Simulation summary

[GGA-PBEsol] tetragonal ZrHfSiO₆ in I4mm, no. 107, cell parameters taken from HfZrTiO₆ (remark: doubtful): hole mass (harmonic mean over directions) = 0.784 m_e
[DFT-LDA] monoclinic ordered As₂S₁.₅Te₁.₅ in Cm, no. 8: hole mass (harmonic mean over directions) = 0.277 m_e
[GLLB-SC] Ba2CdAs2 in Ibam (remark: doubtful): hole mass (harmonic mean over directions) = 0.457 m_e
[HSE] orthorhombic scandium oxide in Pbca, no. 61 (remark: doubtful): hole mass (harmonic mean over directions) = 1.280 m_e
[r2SCAN+rVV10] tetragonal bismuth ferrite in P4mm, no. 99 (remark: doubtful): hole mass (harmonic mean over directions) = 1.405 m_e
[r²SCAN] chalcostibite copper antimony disulfide, pressure: 1.5 GPa: hole mass (harmonic mean over directions) = 3.859 m_e
[BEEF-vdW] Al7P6Sb in Cm, +1.5% uniaxial strain along [010]: hole mass (harmonic mean over directions) = 0.385 m_e
[SG4] trigonal zinc sulfide in P3m1, no. 156: hole mass (harmonic mean over directions) = 0.377 m_e; vs measured: ZnS (phase not stated): hole mass 0.59 m_e
[r²SCAN] rhombohedral HfMg₂GeO₆ in R3, no. 146, +3.6% [0001] uniaxial strain: hole mass (harmonic mean over directions) = 1.515 m_e, energy relative to the unstrained cell = 9.027 meV/atom, uniaxial stress, positive in tension = 8.018 GPa
[rev-vdW-DF2] monoclinic SbS₂ in C2/m, no. 12, (001)-plane biaxial strain: +3%: hole mass (harmonic mean over directions) = 0.280 m_e, energy relative to the unstrained cell = 12.78 meV/atom, mean in-plane stress, positive in tension = 2.898 GPa
[GGA-PBEsol] monoclinic ordered In₀.₁Ga₀.₁Al₀.₈As₀.₄P₀.₆ in Pm, no. 6: hole mass (harmonic mean over directions) = 0.272 m_e, shear modulus (Hill average) = 42.16 GPa, Young's modulus (Hill average) = 107.3 GPa, median energy of the optical transitions = 4.406 eV, Poisson's ratio (Hill average) = 0.272
[GGA-PBEsol] tetragonal ordered BiSb₂O₄Br₀.₅Cl₀.₅ in I4/mmm, no. 139: hole mass (harmonic mean over directions) = 0.713 m_e, shear modulus (Hill average) = 39.32 GPa, Young's modulus (Hill average) = 100.8 GPa, elastic constant C11 = 211.9 GPa, elastic constant C12 = 45.07 GPa